DFT (PBEsol) predicts that CsNa₂Bi [R-3m] has a lowest zone-centre optic mode frequency (negative when imaginary) of 25.63 cm^-1.

DSH gives Ga₃B₄As₇ [R3m] a theoretical energy band gap of 0.93 eV.

RPA@r2SCAN gives Sc₂MgO₄ [R3m] a heat of formation of -3.51 eV/atom.

DFT-LDA predicts that Cu₂HgSnSSe₃ [Cm] has a heat of formation of -0.30 eV/atom.

r2SCAN meta-GGA gives CaAlSnH [P3m1] a crystal density of 3.755 g/cc, an average nearest-neighbor distance of 2.157 Å, a lattice parameter a of 4.408 Å, a cell length c of 4.909 Å and an average distance from the Ca site to its 3 nearest neighbors of 2.569 Å.

PET-OMAD-S (machine-learned potential) predicts that Ti₃MoRu₂ [Cmmm] (remark: without LO-TO splitting) has a top zone-centre optical mode of 282 cm^-1.

RS-DDH predicts that rock-salt AgCl [Fm-3m] (ε_[111] = +0.8%, uniaxial) has a theoretical E_g (direct) of 4.997 eV. Experiment gives unstrained AgCl (Fm-3m) a smallest direct gap of 5.15 eV.

DFT (PBEsol) predicts that Na₂SnF₆ [P-31m] (using the Na₂TiF₆ cell parameters) has a total (electronic + ionic) dielectric constant of 4.9.